{"compound": "MgMn6Sn6", "space_group": "P6/mmm", "method": "r2SCAN meta-GGA", "Mn–Sn nearest-neighbor distance [angstrom]": 2.78, "Mg–Sn nearest-neighbor distance [angstrom]": 2.97}
{"compound": "Cr(NH3)F3", "space_group": "Aem2", "method": "r2SCAN+U+rVV10", "N–H nearest-neighbor distance [angstrom]": 1.02, "H–F nearest-neighbor distance [angstrom]": 1.87, "Cr–F nearest-neighbor distance [angstrom]": 1.89}